Simulation summary

At the hybrid DFT (HSE06) level, GaSc2AlN4 [Cm] shows a formation enthalpy of -1.32 eV per atom. At the WC level, Cu2MgGeTe3Se [Cm, monoclinic] (remark: doubtful: it includes the strain energy of another functional's geometry) shows a formation enthalpy of -0.27 eV per atom. At the DFT-LDA level, CdSrBa2S4 [Cmmm, orthorhombic] shows a formation enthalpy of -1.89 eV per atom. According to SOGGA, PtZrGe [P63mc, hexagonal] has a formation enthalpy of -1.02 eV per atom. According to DFT (r2SCAN), Ba2SrAs2 [P-3m1] has a formation enthalpy of -1.29 eV per atom. According to rSCAN, BiCuSrS3 [Cmcm, orthorhombic] (remark: doubtful: it includes the strain energy of another functional's geometry) has a formation enthalpy of -1.06 eV per atom. According to MACE-MPA-0 (machine-learned potential), Ba3Lu2O7 [I4/mmm] has a formation enthalpy of -2.92 eV per atom. At the DFT (r2SCAN) level, Ni2NbSi2 [I4/mmm, tetragonal] shows a formation enthalpy of -0.60 eV per atom.